Relaxed structures from a DFT study of interstitial Ni at the As core of the perfect 60° dislocation in GaAs (F-43m)

They can include metastable forms and reference structures, such as a clean host or a free molecule. Learned potentials proposed many of the starting structures, and made any amorphous part.

The defect in the dipole's cell (As288Ga288Ni, charge +2, net moment 1.3 μB), relaxed in r2SCAN:
577
Lattice="18.9511 -19.7375 -0.8986 22.6495 19.7375 0.508 0 0 16.0337" pbc="T T T"
As 24.827 -0.433 -0.227
As 23.018 -3.707 0.011
Ga 18.346 -2.875 -0.001
Ga 25.326 -2.87 0.015
Ga 23.184 -6.171 0.14
As 16.105 -3.749 0.087
As 11.173 -0.703 0.149
As 20.639 -16.857 0.206
Ga 23.016 -16.021 0.201
As 23.186 -13.556 0.233
As 25.606 -10.273 0.23
Ga 20.929 -9.451 0.221
As 20.876 -6.989 0.162
As 27.958 -6.921 0.206
Ga 16.271 -6.194 0.224
As 30.337 -3.437 0.189
Ga 16.119 -16.035 0.263
As 16.275 -13.58 0.325
Ga 25.549 -12.762 0.25
Ga 18.578 -12.739 0.262
As 18.624 -10.282 0.265
Ga 27.952 -9.439 0.271
Ga 30.3 -5.993 0.272
Ga 14.068 -9.482 0.386
As 14.012 -7.055 0.391
Ga 11.629 -3.111 0.402
As 11.784 -10.288 0.511
Ga 32.875 -2.741 0.492
Ga 9.464 -6.401 0.609
As 7.149 -7.063 0.718
As 9.442 -4.018 0.732
As 40.421 -0.434 0.66
As 33.501 -0.319 0.737
Ga 35.91 0.444 0.69
As 36.459 2.868 0.835
Ga 5.147 -2.862 0.862
As 5.636 -0.433 1.042
Ga 1.189 0.445 1.044
Ga 32.14 3.969 1.006
Ga 34.444 7.042 0.959
Ga 8.01 0.365 1.051
As 8.8 2.744 1.13
As 29.904 3.11 1.145
As 32.131 6.357 1.06
Ga 27.562 7.071 1.239
Ga 29.809 10.268 1.159
Ga 11.351 3.458 1.284
As 11.312 6.004 1.256
Ga 13.653 6.926 1.332
As 13.656 9.445 1.276
As 27.517 9.49 1.254
Ga 16.001 10.272 1.349
Ga 22.971 10.281 1.348
Ga 25.322 13.587 1.333
Ga 25.451 3.741 1.414
As 18.409 6.156 1.41
As 25.313 6.185 1.353
Ga 20.715 6.984 1.404
As 20.667 9.445 1.375
As 23.02 12.738 1.375
As 16.061 12.76 1.353
Ga 18.42 13.557 1.394
As 25.485 16.041 1.411
As 16.263 2.843 1.471
As 23.215 2.859 1.508
Ga 18.569 3.692 1.496
As 18.617 16.022 1.455
Ga 20.989 16.865 1.461
As 14.449 -0.527 1.574
Ga 16.699 0.399 1.669
Ga 23.628 0.421 1.734
As 21.37 -0.439 1.751
As 28.275 -0.359 1.774
As 19.524 -3.713 2.024
Ga 21.803 -2.88 1.986
As 26.606 -3.657 2.063
Ga 14.944 -2.928 2.071
Ga 28.951 -2.772 2.121
Ga 30.27 0.902 2.066
Ga 19.531 -16.02 2.218
Ga 22.037 -12.731 2.238
As 22.093 -10.265 2.227
Ga 24.423 -9.452 2.224
As 17.423 -7.011 2.227
As 24.39 -6.976 2.161
Ga 19.704 -6.17 2.158
Ga 26.718 -6.137 2.186
As 17.197 -16.881 2.256
As 19.708 -13.561 2.26
Ga 15.181 -12.73 2.342
As 29.117 -10.317 2.295
Ga 17.485 -9.46 2.274
As 31.475 -6.887 2.307
As 15.201 -10.294 2.374
Ga 12.866 -6.282 2.417
As 12.753 -3.849 2.414
Ni 11.173 -1.077 2.4
Ga 10.637 -9.524 2.538
Ga 33.852 -6.123 2.453
As 34.012 -3.638 2.503
As 10.606 -7.123 2.597
Ga 36.447 -2.862 2.566
Ga 6.056 -6.229 2.745
As 36.967 -0.431 2.684
Ga 39.347 0.422 2.673
As 6.12 -3.799 2.843
Ga 8.414 -3.136 2.773
Ga 32.571 0.728 2.784
Ga 35.461 3.79 2.858
As 35.54 6.212 2.942
As 8.947 -0.76 2.997
As 2.264 -0.412 3.044
As 33.172 3.085 2.98
Ga 4.639 0.443 3.079
As 5.197 2.868 3.103
Ga 7.642 3.627 3.132
Ga 30.997 7.114 3.087
As 30.962 9.516 3.143
Ga 28.764 3.904 3.166
As 7.756 6.115 3.161
As 28.718 6.311 3.227
Ga 10.135 6.895 3.238
As 12.686 2.729 3.328
As 24.107 9.453 3.345
Ga 12.487 10.32 3.26
Ga 26.387 10.298 3.274
As 26.411 12.732 3.322
As 26.601 2.913 3.425
Ga 15.01 3.655 3.435
As 14.885 6.134 3.359
As 21.883 6.16 3.414
Ga 17.214 6.974 3.4
Ga 24.162 7.005 3.361
As 17.181 9.449 3.362
Ga 19.509 10.267 3.379
As 19.569 12.732 3.396
Ga 21.896 13.566 3.39
Ga 24.424 16.892 3.435
Ga 13.219 0.288 3.497
As 19.772 2.86 3.526
Ga 22.048 3.705 3.496
As 22.092 16.026 3.456
As 17.907 -0.44 3.723
Ga 20.172 0.414 3.714
Ga 27.048 0.497 3.727
As 24.826 -0.433 3.782
As 23.018 -3.706 4.021
Ga 18.346 -2.875 4.005
Ga 25.326 -2.87 4.023
Ga 23.184 -6.171 4.149
As 16.105 -3.751 4.093
As 20.641 -16.857 4.214
Ga 23.019 -16.02 4.211
As 23.187 -13.555 4.242
As 25.606 -10.273 4.238
Ga 20.929 -9.45 4.229
As 20.876 -6.989 4.171
As 27.958 -6.92 4.215
Ga 16.272 -6.195 4.23
As 30.337 -3.436 4.197
Ga 16.119 -16.034 4.272
As 16.275 -13.579 4.334
Ga 25.55 -12.762 4.259
Ga 18.578 -12.739 4.271
As 18.624 -10.282 4.274
Ga 27.952 -9.438 4.28
Ga 30.3 -5.993 4.28
Ga 14.07 -9.484 4.393
As 14.015 -7.059 4.401
Ga 11.627 -3.015 4.442
As 11.785 -10.288 4.519
Ga 32.874 -2.74 4.501
Ga 9.47 -6.362 4.629
As 11.206 -0.568 4.588
As 7.158 -7.046 4.728
As 40.423 -0.433 4.669
As 33.501 -0.319 4.745
Ga 35.909 0.444 4.699
As 9.451 -3.971 4.751
As 36.458 2.868 4.844
Ga 5.166 -2.854 4.878
Ga 32.14 3.969 5.014
Ga 34.444 7.043 4.967
As 5.75 -0.443 5.058
Ga 8.203 0.336 5.067
Ga 1.192 0.445 5.053
As 8.836 2.753 5.136
As 32.131 6.358 5.069
As 29.904 3.11 5.153
Ga 27.564 7.076 5.248
Ga 29.814 10.282 5.169
Ga 11.367 3.475 5.288
As 11.318 6.014 5.263
Ga 13.657 6.932 5.34
As 13.658 9.449 5.285
As 27.522 9.497 5.263
Ga 25.327 13.589 5.344
Ga 25.452 3.744 5.423
As 18.41 6.158 5.419
As 25.315 6.189 5.362
Ga 20.716 6.986 5.413
As 20.669 9.447 5.384
Ga 16.003 10.274 5.358
Ga 22.972 10.283 5.357
As 23.024 12.74 5.385
As 16.062 12.762 5.362
Ga 18.421 13.558 5.403
As 25.5 16.043 5.423
As 16.266 2.844 5.481
As 23.216 2.861 5.517
Ga 18.569 3.695 5.506
As 18.618 16.023 5.464
Ga 20.991 16.866 5.47
As 14.49 -0.526 5.59
Ga 16.718 0.404 5.693
Ga 23.627 0.422 5.743
As 21.368 -0.437 5.762
As 28.275 -0.359 5.782
As 19.521 -3.712 6.033
Ga 21.801 -2.879 5.995
As 26.606 -3.657 6.072
Ga 14.947 -2.925 6.079
Ga 28.951 -2.772 6.13
Ga 30.27 0.902 6.074
Ga 19.531 -16.019 6.225
Ga 22.037 -12.73 6.246
As 22.093 -10.265 6.236
Ga 24.424 -9.451 6.232
As 17.422 -7.009 6.236
As 24.39 -6.976 6.169
Ga 19.703 -6.169 6.166
Ga 26.718 -6.137 6.195
As 17.197 -16.881 6.264
As 19.708 -13.56 6.269
As 29.118 -10.316 6.303
Ga 17.485 -9.458 6.283
As 31.475 -6.887 6.316
Ga 15.18 -12.728 6.351
As 15.2 -10.293 6.383
Ga 12.868 -6.266 6.417
As 12.759 -3.845 6.411
Ga 10.638 -9.52 6.543
Ga 33.852 -6.122 6.461
As 34.012 -3.637 6.512
As 10.611 -7.118 6.603
Ga 36.447 -2.862 6.574
As 36.967 -0.43 6.692
Ga 39.347 0.422 6.68
Ga 6.067 -6.211 6.758
Ga 8.443 -3.097 6.809
Ga 32.571 0.729 6.792
As 6.145 -3.779 6.861
Ga 35.461 3.79 6.866
As 2.284 -0.413 7.041
As 33.171 3.085 6.988
As 35.54 6.213 6.95
As 9.031 -0.731 7.125
Ga 4.669 0.435 7.06
As 5.205 2.864 7.106
Ga 7.65 3.62 7.139
Ga 30.997 7.116 7.095
Ga 28.765 3.905 7.175
As 7.76 6.111 7.166
As 28.719 6.312 7.235
Ga 10.137 6.895 7.246
As 30.964 9.518 7.152
As 12.675 2.715 7.328
Ga 12.487 10.321 7.268
Ga 26.392 10.305 7.283
As 26.42 12.741 7.332
As 26.602 2.914 7.434
Ga 14.998 3.646 7.44
As 14.882 6.128 7.367
As 21.885 6.162 7.422
Ga 17.21 6.971 7.409
Ga 24.164 7.008 7.37
As 17.18 9.447 7.371
As 24.111 9.457 7.354
Ga 19.508 10.266 7.387
As 19.57 12.732 7.404
Ga 21.897 13.566 7.398
Ga 24.429 16.892 7.441
Ga 13.162 0.252 7.463
As 19.773 2.861 7.535
Ga 22.048 3.706 7.505
As 22.095 16.026 7.463
As 17.914 -0.439 7.743
Ga 20.176 0.416 7.731
Ga 27.048 0.497 7.735
As 24.827 -0.432 7.79
As 23.017 -3.706 8.029
Ga 18.344 -2.875 8.016
Ga 25.326 -2.869 8.032
As 16.102 -3.748 8.105
As 20.643 -16.857 8.22
Ga 23.022 -16.023 8.214
As 23.188 -13.557 8.248
As 25.607 -10.275 8.245
Ga 20.928 -9.449 8.237
As 20.875 -6.988 8.179
As 27.958 -6.921 8.223
Ga 16.27 -6.192 8.24
Ga 23.184 -6.17 8.157
As 30.337 -3.436 8.205
Ga 16.119 -16.034 8.279
As 16.275 -13.579 8.341
Ga 25.552 -12.765 8.264
Ga 18.578 -12.737 8.279
As 18.623 -10.28 8.283
Ga 27.953 -9.439 8.288
Ga 30.3 -5.993 8.289
Ga 14.068 -9.479 8.4
As 14.012 -7.053 8.405
Ga 11.64 -3.015 8.434
As 11.137 -0.643 8.398
As 11.784 -10.286 8.525
Ga 32.874 -2.74 8.509
Ga 9.47 -6.371 8.636
As 7.158 -7.05 8.738
As 40.429 -0.434 8.672
Ga 35.908 0.444 8.705
As 9.469 -3.988 8.762
As 33.5 -0.319 8.753
Ga 5.162 -2.854 8.891
As 36.458 2.868 8.851
Ga 1.201 0.444 9.05
Ga 32.14 3.97 9.022
Ga 34.444 7.045 8.974
As 5.706 -0.438 9.083
Ga 8.123 0.352 9.101
As 32.132 6.358 9.076
As 8.821 2.753 9.154
As 29.904 3.11 9.162
Ga 29.813 10.279 9.178
Ga 11.358 3.462 9.288
As 11.315 6.007 9.27
Ga 13.653 6.928 9.346
Ga 27.564 7.075 9.256
As 13.657 9.447 9.293
As 27.521 9.496 9.272
Ga 25.452 3.743 9.432
As 18.407 6.155 9.427
As 25.315 6.188 9.37
Ga 20.714 6.985 9.421
As 20.668 9.446 9.392
Ga 16.002 10.273 9.365
Ga 22.972 10.282 9.365
As 23.024 12.74 9.393
As 16.062 12.761 9.37
Ga 18.421 13.558 9.41
Ga 25.327 13.59 9.352
As 25.498 16.043 9.432
As 16.258 2.841 9.487
As 23.216 2.861 9.525
Ga 18.563 3.692 9.513
As 18.619 16.023 9.471
Ga 20.991 16.866 9.476
As 14.447 -0.535 9.58
Ga 16.681 0.396 9.692
As 21.372 -0.438 9.773
As 28.276 -0.359 9.791
Ga 23.63 0.422 9.754
As 19.521 -3.713 10.042
Ga 21.801 -2.879 10.004
As 26.606 -3.657 10.08
Ga 14.933 -2.923 10.089
Ga 28.951 -2.772 10.138
Ga 30.27 0.902 10.082
Ga 19.531 -16.019 10.23
As 22.092 -10.265 10.243
Ga 24.423 -9.452 10.239
As 17.421 -7.008 10.245
As 24.39 -6.976 10.177
Ga 19.702 -6.169 10.175
Ga 26.718 -6.137 10.203
As 17.197 -16.881 10.27
As 19.708 -13.561 10.275
Ga 22.037 -12.73 10.252
As 29.117 -10.317 10.312
Ga 17.484 -9.457 10.292
As 31.475 -6.887 10.324
Ga 15.181 -12.728 10.358
As 15.2 -10.292 10.389
Ga 12.868 -6.267 10.426
As 12.75 -3.852 10.414
Ga 33.852 -6.123 10.469
As 34.012 -3.638 10.519
Ga 10.638 -9.523 10.553
As 10.612 -7.124 10.612
Ga 36.446 -2.862 10.58
As 36.967 -0.431 10.697
Ga 39.346 0.422 10.682
Ga 6.068 -6.209 10.765
Ga 8.453 -3.094 10.805
Ga 32.572 0.729 10.801
As 6.153 -3.777 10.867
Ga 35.462 3.79 10.873
As 33.172 3.085 10.996
As 35.54 6.212 10.957
As 9.045 -0.728 11.117
As 2.263 -0.412 11.055
Ga 4.636 0.443 11.078
As 5.198 2.868 11.118
Ga 7.643 3.629 11.149
Ga 30.997 7.114 11.103
Ga 28.765 3.904 11.183
As 7.757 6.117 11.177
As 28.718 6.311 11.244
As 30.964 9.516 11.16
As 12.67 2.715 11.332
Ga 10.136 6.894 11.252
Ga 12.487 10.32 11.276
Ga 26.392 10.305 11.291
As 26.421 12.742 11.34
As 26.602 2.913 11.442
Ga 14.994 3.645 11.446
As 14.88 6.127 11.374
As 21.884 6.161 11.43
Ga 17.209 6.97 11.417
Ga 24.163 7.008 11.378
As 17.179 9.446 11.378
As 24.111 9.457 11.362
Ga 19.507 10.265 11.395
As 19.568 12.731 11.412
Ga 21.895 13.565 11.406
Ga 24.423 16.892 11.449
Ga 13.141 0.252 11.458
As 19.771 2.86 11.542
Ga 22.046 3.706 11.513
As 22.091 16.025 11.472
As 17.905 -0.441 11.738
Ga 20.168 0.415 11.734
Ga 27.05 0.497 11.744
As 24.828 -0.433 11.8
As 23.018 -3.707 12.037
Ga 18.34 -2.876 12.024
Ga 25.326 -2.87 12.04
As 16.098 -3.746 12.113
As 20.637 -16.856 12.228
Ga 23.014 -16.017 12.222
Ga 20.929 -9.451 12.246
As 20.875 -6.989 12.187
As 27.958 -6.921 12.232
Ga 16.269 -6.19 12.249
Ga 23.184 -6.171 12.166
As 30.337 -3.436 12.214
Ga 16.12 -16.034 12.287
As 16.275 -13.579 12.35
As 23.185 -13.552 12.256
Ga 25.549 -12.759 12.273
Ga 18.578 -12.739 12.287
As 18.623 -10.282 12.291
As 25.606 -10.271 12.254
Ga 27.953 -9.439 12.296
Ga 30.3 -5.993 12.297
Ga 14.07 -9.485 12.408
As 14.014 -7.06 12.41
Ga 11.64 -3.017 12.434
As 11.134 -0.644 12.417
As 11.786 -10.292 12.533
Ga 32.875 -2.74 12.517
Ga 9.469 -6.375 12.641
As 7.157 -7.052 12.745
As 40.414 -0.434 12.68
Ga 35.911 0.444 12.714
As 9.469 -3.989 12.764
As 33.503 -0.319 12.761
Ga 5.156 -2.856 12.891
As 36.459 2.869 12.86
Ga 32.14 3.968 13.03
Ga 34.445 7.04 12.982
As 5.69 -0.438 13.087
Ga 8.108 0.344 13.077
Ga 1.177 0.447 13.057
As 32.132 6.356 13.084
As 8.812 2.747 13.161
As 29.904 3.109 13.17
Ga 29.812 10.277 13.185
Ga 11.346 3.458 13.285
As 11.313 6.005 13.279
Ga 27.563 7.074 13.264
As 13.656 9.446 13.301
As 27.52 9.495 13.28
Ga 25.451 3.742 13.44
As 18.407 6.155 13.435
As 25.314 6.187 13.378
Ga 13.652 6.927 13.353
Ga 20.714 6.984 13.429
As 20.668 9.445 13.4
Ga 16.001 10.272 13.373
Ga 22.971 10.281 13.373
As 23.022 12.739 13.401
As 16.061 12.76 13.378
Ga 18.419 13.557 13.418
Ga 25.324 13.588 13.359
As 25.493 16.041 13.438
As 16.259 2.84 13.493
As 23.215 2.86 13.533
Ga 18.563 3.692 13.521
As 18.615 16.022 13.479
Ga 20.986 16.865 13.483
As 14.453 -0.532 13.579
Ga 16.689 0.395 13.693
As 21.368 -0.439 13.777
As 28.277 -0.36 13.8
Ga 23.627 0.421 13.76
As 19.521 -3.713 14.049
Ga 21.801 -2.88 14.011
As 26.606 -3.658 14.089
Ga 14.942 -2.918 14.104
Ga 28.952 -2.773 14.147
Ga 30.271 0.901 14.09
Ga 19.531 -16.02 14.241
Ga 24.423 -9.451 14.249
As 24.39 -6.976 14.186
Ga 19.702 -6.169 14.184
Ga 26.718 -6.138 14.211
As 17.196 -16.881 14.28
As 19.708 -13.561 14.285
Ga 22.037 -12.73 14.263
As 22.092 -10.265 14.252
As 29.117 -10.319 14.32
Ga 17.484 -9.458 14.3
As 17.421 -7.009 14.252
As 31.475 -6.888 14.333
Ga 15.181 -12.728 14.368
As 15.199 -10.292 14.4
Ga 12.871 -6.284 14.432
As 12.761 -3.867 14.407
Ga 33.852 -6.123 14.478
As 34.012 -3.638 14.529
Ga 10.638 -9.532 14.559
As 10.612 -7.133 14.615
Ga 36.446 -2.862 14.59
As 36.967 -0.431 14.709
Ga 39.346 0.422 14.697
Ga 6.064 -6.217 14.771
Ga 8.439 -3.117 14.802
Ga 32.573 0.728 14.809
As 6.139 -3.784 14.871
Ga 35.462 3.79 14.883
As 33.172 3.085 15.005
As 35.54 6.212 14.968
As 8.951 -0.725 15.132
As 2.241 -0.412 15.057
Ga 4.602 0.451 15.067
As 5.191 2.87 15.123
Ga 30.996 7.111 15.111
Ga 7.637 3.631 15.154
Ga 28.764 3.902 15.191
As 7.754 6.118 15.184
As 30.963 9.512 15.167
As 12.673 2.744 15.347
As 28.718 6.309 15.251
Ga 10.134 6.891 15.26
Ga 12.486 10.319 15.284
Ga 26.39 10.302 15.299
As 26.417 12.739 15.348
As 14.882 6.133 15.383
As 21.884 6.16 15.438
Ga 17.213 6.972 15.425
Ga 24.162 7.006 15.386
As 17.179 9.447 15.387
As 24.109 9.455 15.37
Ga 19.508 10.265 15.404
As 19.567 12.731 15.42
Ga 21.894 13.565 15.414
Ga 13.254 0.331 15.487
As 19.772 2.86 15.55
As 26.601 2.912 15.45
Ga 15.011 3.656 15.457
Ga 22.047 3.705 15.521
As 22.086 16.024 15.479
Ga 24.417 16.89 15.454
As 17.906 -0.442 15.744
Ga 20.17 0.415 15.741
Ga 27.048 0.496 15.751
